With HSE06, we obtain for Zr3SiP in Cmcm a K0 of 132 GPa.

Calculations on Hg2Zn5Se7 in I-4m2 with Stillinger-Weber (force field) yield a K0 of 60 GPa.

Calculations on Y2Mn3NiSi4 in P-4m2 with PBEsol yield a K0 of 147 GPa.

With PBEsol, we obtain for Mg2HgSSe2 in Cmc21 a K0 of 51 GPa.

Calculations on MgSiO3 post-perovskite in Cmcm with rigid-ion Morse (force field) yield a K0 of 216 GPa. As measured, MgSiO3 (Cmcm) has a bulk modulus of 205.4 GPa (post-perovskite, zero-pressure value from equation-of-state fit to high-pressure data, laser-heated diamond anvil cell).

Calculations on YSb2O4Cl in P4/mmm with r²SCAN yield a K0 of 85 GPa.

Calculations on BeO in Fm-3m with MACE-MPA-0 (machine-learned potential) yield a K0 of 214 GPa. Measurements on BeO (P63mc) find a bulk modulus of 214 GPa (ultrasonics).

Calculations on YCr4Cu3O12 in Im-3 with PBEsol yield a K0 of 241 GPa.

With HSE06, we obtain for ScPtCu2 in P4/mmm a K0 of 129 GPa.

Calculations on HfFe4Zr in F-43m with r²SCAN yield a K0 of 143 GPa.

With PET-OMat-S (machine-learned potential), we obtain for MoIn2SbO8 in Cmmm a K0 of 164 GPa.

Calculations on NaCaP in F-43m with PET-MAD-S 1.6 (machine-learned potential) yield a K0 of 40 GPa.

With PBEsol, we obtain for Pd5PbP in P4/mmm a K0 of 169 GPa.

Calculations on La5YSb6 in C2/m with PET-MAD-S 1.6 (machine-learned potential) yield a K0 of 49 GPa.

Calculations on MgZnLa2Ge2 in Immm (using the MgZnLa2Sn2 cell parameters) with r²SCAN yield a K0 of 34 GPa.

Calculations on PdHgCu3 in C2/c with MACE-MPA-0 (machine-learned potential) yield a K0 of 123 GPa.